| Formula | Space group | System | Theory | Largest host-atom relaxation distance [Å] |
|---|---|---|---|---|
| CaLaInSn intermetallic | F-43m | Sn_{i}^{0}, 32-atom cell | r2SCAN | 1.310 |